First-principles data

GGA-PBEsol run on KSrBr3 in R-3, Se substituting for Br, 4.17% Se finished: net spin moment of the cell = 1 μB, largest spin moment on one atom = 0.735 μB
HSE run on dhcp iron monohydride in P6₃/mmc, (112̄0) surface plane, 3.9 Å film finished: density of states within about 0.2 eV of the Fermi level = 0.134 states/eV per atom, spin polarisation near the Fermi level = -27.44 %, largest spin moment on one atom = 2.897 μB
r²SCAN run on RbC in Pnma, (010) surface plane, 7.0 Å film finished: ionization potential = 3.16 eV
LDA run on ScCuOS in R3̄m, (112̄0) surface plane, 9.0 Å film finished: ionization potential = 5.11 eV
PET-MAD-S 1.6 (machine-learned potential) run on BaRuRhP₂ in I4̄m2, (100) surface plane, 7.9 Å film finished: surface energy = 1.30 J/m²
r²SCAN run on sodium permanganate in P2₁/c, iron replacing manganese (FeMn), 1 in 4 finished: substitution energy = 2.94 eV
HSE run on HfNb₂Mo₈ in C2/m, (001) surface plane, 13.7 Å film finished: density of states within about 0.2 eV of the Fermi level = 0.587 states/eV per atom
r²SCAN run on SrAs₂S₄ in P1, neutral copper interstitial (Cuᵢ), 35-atom cell, from the pure elements finished: formation energy = 0.42 eV
PET-OMat-S (machine-learned potential) run on Zr4Zn2S in C2/m, (100) surface, 4.4 Å film finished: surface energy = 1.61 J/m²
GGA-PBEsol run on Ba4CaF10 in I4/m (remark: without LO-TO splitting) finished: highest zone-center phonon frequency = 321 cm⁻¹
GGA-PBEsol run on Ru₂Si in C2/m, (100) surface plane, 9.7 Å film finished: theoretical band gap = 0.00 eV
r²SCAN run on Na₄FeO₃ in Cc, neutral sodium vacancy (VNa) (site 4 of 4), 32-atom cell finished: largest spin moment on one atom = 3.318 μB
HISS run on SrCaGe in P31m finished: theoretical widest gap near the Fermi level = 0.368 eV, theoretical gap between filled and empty levels = 0.368 eV
LDA run on Al₅P₂Sb₃ in R3m, (112̄0) surface plane, 6.2 Å film finished: electron affinity = 5.10 eV
r²SCAN run on ScIrGa in Pnma, (001) surface plane, 7.5 Å film finished: mean distance to the nearest neighbour = 2.521 Å, distance between the film's outermost nuclei = 6.463 Å, shortest distance between two atoms = 2.385 Å
AM05 run on NbSi₄C₅ in P3m1, bismuth replacing niobium (BiNb), 1 in 7 finished: density of states within about 0.4 eV of the Fermi level = 0.201 states/eV per atom